[HLE17] GeI2La2 in R-3m, two-dimensional crystal, 1L: ionization energy = 6.2 eV
[HSE12s+SOC] AlNTaTi in P-6m2, (11-20) slab, 4.5 Å thick (remark: doubtful: it includes the strain energy of another functional's geometry): specific surface energy = 2.3 J/m^2